Computed values

compound & case & method & remark & Ir 4f7/2 core-electron binding energy (CEBE) from E_F on a scale anchored to one measured line [eV] & Ir 4f7/2 core-level shift with respect to the substrate line [eV] & initial-state contribution to the substrate-referenced iridium 4f7/2 binding-energy shift [eV] & Ir 4f7/2 final-state shift vs. the substrate line [eV] \\
\hline
clean Ir(111) surface & surface Ir atom (bonded to 9 Ir, and to F of the adsorbate; level with the adsorbate-free surface's top heavy atom; one of 2 alike) beside reacted NF3 (split into FN (on Ir) and 2 × F (on Ir)), areal coverage of 0.98 per square nanometer & r2SCAN ΔSCF on r2SCAN+rVV10 geometries & its lab check passed, but had no case like this; other products may be lower & 60.95 & 0.14 & 0.13 & 0.01 \\